First-principles data

LiBa2B5O10 in P21/m, no. 11 by r2SCAN meta-GGA -> strongest infrared line 925 cm-1, strongest infrared line's intensity 1926 km/mol, total infrared intensity 14272 km/mol, highest polar longitudinal frequency 1499 cm-1
zinc germanium nitride in I-42d, no. 122 by r2SCAN meta-GGA -> strongest infrared line 584 cm-1, strongest infrared line's intensity 1309 km/mol, total infrared intensity 3477 km/mol, highest polar longitudinal frequency 819 cm-1
ScSnO2F in P4mm, no. 99 by r2SCAN meta-GGA -> strongest infrared line 287 cm-1, strongest infrared line's intensity 1884 km/mol, total infrared intensity 4456 km/mol, highest polar longitudinal frequency 653 cm-1
CaInF3 in R3m, no. 160 by r2SCAN meta-GGA -> strongest infrared line 203 cm-1, strongest infrared line's intensity 461 km/mol, total infrared intensity 1558 km/mol, highest polar longitudinal frequency 437 cm-1
Tm3Au3Sb4 in I-43d by r2SCAN meta-GGA -> strongest infrared line 104 cm-1, strongest infrared line's intensity 382 km/mol, total infrared intensity 1025 km/mol, highest polar longitudinal frequency 171 cm-1
SrMgP3O2N5 in P21/c, no. 14 by r2SCAN meta-GGA -> strongest infrared line 1046 cm-1, strongest infrared line's intensity 2704 km/mol, total infrared intensity 13250 km/mol, highest polar longitudinal frequency 1234 cm-1
BaAl2Cl8 in P2/c by r2SCAN+rVV10 and r2SCAN -> strongest infrared line 495 cm-1, strongest infrared line's intensity 663 km/mol, total infrared intensity 2071 km/mol, highest polar longitudinal frequency 537 cm-1
Al5P3S3 in Pmm2 by r2SCAN meta-GGA -> strongest infrared line 448 cm-1, strongest infrared line's intensity 1098 km/mol, total infrared intensity 5518 km/mol, highest polar longitudinal frequency 555 cm-1
SrMnF6 in R-3, no. 148 by r2SCAN+U and HSE06 -> strongest infrared line 595 cm-1, strongest infrared line's intensity 1205 km/mol, total infrared intensity 2334 km/mol, highest polar longitudinal frequency 710 cm-1
BaSn4(PO4)6 in R-3 by r2SCAN meta-GGA -> strongest infrared line 1091 cm-1, strongest infrared line's intensity 7507 km/mol, total infrared intensity 28099 km/mol, highest polar longitudinal frequency 1264 cm-1
chalcopyrite BeGeAs2 by r2SCAN meta-GGA -> strongest infrared line 516 cm-1, strongest infrared line's intensity 228 km/mol, total infrared intensity 616 km/mol, highest polar longitudinal frequency 546 cm-1
BaMnFeF7 in C2/c by r2SCAN+U and HSE06 -> strongest infrared line 487 cm-1, strongest infrared line's intensity 314 km/mol, total infrared intensity 2740 km/mol, highest polar longitudinal frequency 562 cm-1
Hf2SeS3 in P-3m1 by r2SCAN+rVV10 and r2SCAN -> strongest infrared line 126 cm-1, strongest infrared line's intensity 1793 km/mol, total infrared intensity 3371 km/mol, highest polar longitudinal frequency 319 cm-1
B2 KCl in Pm-3m by r2SCAN+rVV10 and r2SCAN -> strongest infrared line 132 cm-1, strongest infrared line's intensity 216 km/mol, total infrared intensity 216 km/mol, highest polar longitudinal frequency 212 cm-1 [expt.: KCl (phase not stated): zone-centre LO phonon 212 cm⁻¹ (at 5 K or lower, direct optical techniques)]
Ag3BiS3 in R3c, no. 161 by r2SCAN meta-GGA -> strongest infrared line 227 cm-1, strongest infrared line's intensity 499 km/mol, total infrared intensity 1399 km/mol, highest polar longitudinal frequency 307 cm-1
Cd7ZnTe8 in F-43m by r2SCAN+rVV10 and r2SCAN -> strongest infrared line 142 cm-1, strongest infrared line's intensity 1229 km/mol, total infrared intensity 1979 km/mol, highest polar longitudinal frequency 174 cm-1
La2CuTiO6 in P21/c, no. 14 by r2SCAN and HSE06 -> strongest infrared line 186 cm-1, strongest infrared line's intensity 1513 km/mol, total infrared intensity 12271 km/mol, highest polar longitudinal frequency 699 cm-1
Ti2NiRuSb2 in I-42d, no. 122 by r2SCAN meta-GGA -> strongest infrared line 244 cm-1, strongest infrared line's intensity 1745 km/mol, total infrared intensity 3522 km/mol, highest polar longitudinal frequency 294 cm-1
zinc oxide in P63mc, no. 186 by r2SCAN meta-GGA -> strongest infrared line 392 cm-1, strongest infrared line's intensity 671 km/mol, total infrared intensity 1014 km/mol, highest polar longitudinal frequency 562 cm-1 [expt.: ZnO (wurtzite, P63mc): zone-centre LO phonon 579 cm⁻¹ (E1, Raman)]
Cs2Cu2TiSe4 in P42/mcm, no. 132 by r2SCAN+rVV10 and r2SCAN -> strongest infrared line 347 cm-1, strongest infrared line's intensity 432 km/mol, total infrared intensity 764 km/mol, highest polar longitudinal frequency 358 cm-1
La2CuSbS5 in Ima2, no. 46 by r2SCAN meta-GGA -> strongest infrared line 144 cm-1, strongest infrared line's intensity 817 km/mol, total infrared intensity 4918 km/mol, highest polar longitudinal frequency 354 cm-1
Ba4FeTaO8 in Cmmm, no. 65 by r2SCAN+U and HSE06 -> strongest infrared line 317 cm-1, strongest infrared line's intensity 3040 km/mol, total infrared intensity 14389 km/mol, highest polar longitudinal frequency 637 cm-1
La2O2(CN2) in P-3m1 by r2SCAN meta-GGA -> strongest infrared line 2095 cm-1, strongest infrared line's intensity 4316 km/mol, total infrared intensity 8687 km/mol, highest polar longitudinal frequency 2190 cm-1
neodymium oxytelluride in I4/mmm, no. 139 by r2SCAN meta-GGA -> strongest infrared line 348 cm-1, strongest infrared line's intensity 2724 km/mol, total infrared intensity 4214 km/mol, highest polar longitudinal frequency 537 cm-1